DFT results

lithium gold fluoride (LiAuF₂) (space group R3̄m) by r2SCAN => formation energy from the elements -1.99 eV/atom
Be₄TeSe₃ (space group Pmn2₁) by HSEsol => formation energy from the elements -0.82 eV/atom
lithium beryllium fluoride (Li₂BeF₄) (space group Cmcm) by r2SCAN => formation energy from the elements -3.26 eV/atom; vs measured: Li2BeF4 (R-3): formation enthalpy -2274 kJ/mol, or -3.367 eV/atom (298 K)
Li3MgCo4O8 (space group R-3m) by r2SCAN+U => formation energy from the elements -1.79 eV/atom
scandium niobium nitride (ScNbN₂) (space group P6₃/mmc) by r2SCAN => formation energy from the elements -1.87 eV/atom
InI₂Br (space group P1) by r2SCAN+rVV10 => formation energy from the elements -0.74 eV/atom
manganese phosphide (MnP₄) (space group C2/c) by r2SCAN => formation energy from the elements -0.32 eV/atom
calcium rhenium manganese boride (CaReMnB₆) (space group Imm2), no spin by PBE => formation energy from the elements -0.38 eV/atom
rubidium strontium calcium chloride (RbSrCaCl₅) (space group P2₁/c) by r2SCAN+rVV10 => formation energy from the elements -2.74 eV/atom
HPO₃ (space group Pbcm) by r2SCAN+D4 => formation energy from the elements -1.91 eV/atom; vs measured: HPO3 (phase not stated): formation enthalpy -1.966 eV/atom (single crystal, 298 K)
magnesium scandium ruthenium oxide (Mg₂ScRuO₆) (space group Pc) by r2SCAN => formation energy from the elements -2.51 eV/atom
palladium platinum sulfide (PdPt₃S₄) (space group Pmmm) by HSEsol => formation energy from the elements -0.63 eV/atom